First-principles data

ωB97M-V//ωB97X-D3(BJ) gives gaseous CuCl(thf) (name: chloro(tetrahydrofuran)copper) a Cu 3d share of the orbital emptied by vertical ionization of 51 %, a Cl 3p share of the orbital emptied by vertical ionization of 43 % and a root-mean-square radius of the orbital emptied by vertical ionization of 1.5 Å.
ωB97M-V//ωB97X-D3(BJ) predicts that gaseous CuH (name: copper monohydride) has a Cu 3d share of the orbital emptied by vertical ionization of 37 %, a Cu 4s share of the orbital emptied by vertical ionization of 34 %, a H 1s share of the orbital emptied by vertical ionization of 26 % and a root-mean-square radius of the orbital emptied by vertical ionization of 1.3 Å.
ωB97M-V//ωB97X-D3(BJ) gives gaseous [CuF]2 (name: copper monofluoride dimer) a Cu 3d share of the orbital emptied by vertical ionization of 65 %, a Cu 4s share of the orbital emptied by vertical ionization of 19 %, a F 2p share of the orbital emptied by vertical ionization of 12 %, a share of the orbital emptied by vertical ionization that lies outside the free atoms' occupied shells of 4 % and a root-mean-square radius of the orbital emptied by vertical ionization of 1.3 Å.